Calculated properties

* (10-1)-oriented Ca2YIrO6 surface (P2_1/c, No. 14), top layer O, then O, O and Ca: r2SCAN meta-GGA work function 4.49 eV
* (001)-oriented ordered Hf1.5Ti0.5Sb surface (Immm, No. 71), top layer Hf, then Sb: r2SCAN meta-GGA work function 3.29 eV
* (001)-oriented Ca4PtZn3 surface (Pmm2, No. 25), top layer Ca, then Zn: r2SCAN meta-GGA work function 2.32 eV
* (001)-oriented TbPdGa2 surface (Cmcm, No. 63), top layer Ga, then TbPd: r2SCAN meta-GGA work function 4.01 eV
* (001)-oriented Co9Si4B2 surface (I-42m, No. 121), top layer CoB2, then 2 Si: r2SCAN meta-GGA work function 4.92 eV
* (011)-oriented Ta6Mo5Mn surface (Immm, No. 71), top layer Mn, then Ta: r2SCAN meta-GGA work function 3.88 eV
* (100)-oriented SrPdIn2 surface (Cmcm, No. 63), top layer SrPdIn2, then SrPdIn2: r2SCAN meta-GGA work function 3.56 eV
* (010)-oriented Cu2CdSnSeS3 surface (Cm, No. 8), top layer CuS, then CuS: r2SCAN meta-GGA work function 5.65 eV
* C12A7 electride (Ca6Al7O16), (100) surface plane, top layer Al, then Ca: r2SCAN meta-GGA work function 3.17 eV; vs experiment: Ca6Al7O16 (I-43d): work function = 2.4 eV (electride C12A7:e-)
* (100)-oriented orthorhombic Np surface, top layer half a plane of Np, then Np: r2SCAN meta-GGA work function 3.15 eV
* (010)-oriented Y3Zn3Al2 surface (Cmcm, No. 63), top layer 2 Y, then 2 Zn: r2SCAN meta-GGA work function 3.15 eV
* (001)-oriented SrAu2 surface (Imma, No. 74), top layer 2 Au, then Sr: r2SCAN meta-GGA work function 4.10 eV